Simulation summary

Q: What does r²SCAN give for Hf2Co (I4/mcm, tetragonal)?
A: The density of states within about 0.2 eV of the Fermi level is 0.939 states/eV per atom, the Drude plasma energy (mean over directions) is 3.397 eV, the Drude plasma energy (in the basal plane) is 3.522 eV, the Drude plasma energy (along c) is 3.132 eV, the resistivity times mean free path, ρλ (mean over directions) is 12.93 10⁻¹⁶ Ω m² and the resistivity times mean free path, ρλ (in the basal plane) is 11.92 10⁻¹⁶ Ω m².

Task: estimate the LDA (VWN) result for CaLi2 (Fd-3m, cubic) (constrained to the CaAl2 lattice).
Answer: density of states within about 0.2 eV of the Fermi level 0.875 states/eV per atom

Q: What does LDA (VWN) give for antiperovskite Fe3PtN?
A: The density of states within about 0.2 eV of the Fermi level is 0.923 states/eV per atom, the spin polarisation near the Fermi level is -58.25 % and the largest spin moment on one atom is 2.395 μB.

Task: estimate the PBEsol result for Sc2NbZn (P4/mmm, tetragonal) (ε_biax = -2.4% in the (100) plane).
Answer: density of states within about 0.2 eV of the Fermi level 0.894 states/eV per atom, mean Fermi velocity 3.013 10⁵ m/s, energy relative to the unstrained cell 11.32 meV/atom and mean in-plane stress, positive in tension -4.036 GPa

Q: What does PBEsol give for BaHfAu2Ga2 (P-6m2)?
A: The density of states within about 0.2 eV of the Fermi level is 0.502 states/eV per atom, the shear modulus (Hill average) is 37.70 GPa, the Young's modulus (Hill average) is 98.08 GPa, the elastic constant C11 is 175.8 GPa, the elastic constant C12 is 87.93 GPa and the elastic constant C13 is 34.15 GPa.

Task: estimate the r²SCAN result for Sc2InS (R-3m, rhombohedral).
Answer: density of states within about 0.2 eV of the Fermi level 0.478 states/eV per atom, mean Fermi velocity 4.386 10⁵ m/s, Drude plasma energy (mean over directions) 3.780 eV, Drude plasma energy (in the basal plane) 4.075 eV, Drude plasma energy (along c) 3.106 eV and resistivity times mean free path, ρλ (mean over directions) 17.30 10⁻¹⁶ Ω m²

Task: estimate the SCAN+rVV10 result for Hf2NSe (P63/mmc).
Answer: density of states within about 0.2 eV of the Fermi level 0.402 states/eV per atom

Q: What does r²SCAN+SOC give for AlNb2Mo3 (Cmmm, orthorhombic)?
A: The density of states within about 0.2 eV of the Fermi level is 0.732 states/eV per atom.

Task: estimate the optB86b-vdW result for Ag2HfZn3 (P4/mmm) (on the lattice of Mg2HfZn3).
Answer: density of states within about 0.2 eV of the Fermi level 0.446 states/eV per atom

Task: estimate the rev-vdW-DF2 result for PdInSn (F-43m).
Answer: density of states within about 0.2 eV of the Fermi level 0.375 states/eV per atom, mean Fermi velocity 10.34 10⁵ m/s, shear modulus (Hill average) 25.65 GPa, Young's modulus (Hill average) 69.57 GPa, elastic constant C11 114.2 GPa and elastic constant C12 63.83 GPa

Q: What does PBEsol give for CrCuTe4 (P2/m, monoclinic)?
A: The density of states within about 0.2 eV of the Fermi level is 0.413 states/eV per atom, the spin polarisation near the Fermi level is -25.49 %, the shear modulus (Hill average) is 20.15 GPa, the Young's modulus (Hill average) is 51.42 GPa, the largest spin moment on one atom is 2.659 μB and the Poisson's ratio (Hill average) is 0.276.

Q: What does PBEsol+SOC give for CoPdNi4 (Cmmm, orthorhombic)?
A: The density of states within about 0.2 eV of the Fermi level is 1.458 states/eV per atom, the largest spin moment on one atom is 1.843 μB and the largest orbital moment on one atom, in size is 0.100 μB.

Q: What does HSE06 give for MgNbGa2 (P4/mmm, tetragonal)?
A: The density of states within about 0.2 eV of the Fermi level is 0.422 states/eV per atom and the mean Fermi velocity is 6.318 10⁵ m/s.

Task: estimate the HSE06 result for PdNiIn2 (Fm-3m, cubic).
Answer: density of states within about 0.2 eV of the Fermi level 0.292 states/eV per atom and mean Fermi velocity 11.86 10⁵ m/s

Q: What does PBEsol give for VB2 (R-3m, rhombohedral) (constrained to the CrB2 lattice)?
A: The density of states within about 0.2 eV of the Fermi level is 0.165 states/eV per atom.

Task: estimate the PBEsol result for Ca2Pd2Sn (Immm, orthorhombic).
Answer: density of states within about 0.2 eV of the Fermi level 0.507 states/eV per atom, shear modulus (Hill average) 29.99 GPa, Young's modulus (Hill average) 78.94 GPa, Drude plasma energy (mean over directions) 4.593 eV, resistivity times mean free path, ρλ (mean over directions) 15.86 10⁻¹⁶ Ω m² and Poisson's ratio (Hill average) 0.316